vdW-DF gives GaAlBi2 (R3m) (remark: without LO-TO splitting) an ω_max(Γ) of 262 cm⁻¹.
OFR2 gives Na2Bi2O2SSe (P4mm, tetragonal) (uniaxially strained by -0.75% along [001]) an average volume per atom of 19 A^3/atom.